Computed values

Q: What does PBEsol give for FeAlSn in I4mm ((001)-plane biaxial strain: +2.25%)?
A: The average volume per atom is 16 A^3/atom.

Task: estimate the MS2 result for Cs2SiH6 in Fm-3m.
Answer: average volume per atom 17 A^3/atom

Task: estimate the PBEsol result for Pb6CdSnSe8 in P2/m.
Answer: average volume per atom 27 A^3/atom

Task: estimate the PET-OMAD-S (machine-learned potential) result for NbVMo4 in P21/m (+1.2% biaxial strain in the (001) plane).
Answer: average volume per atom 15 A^3/atom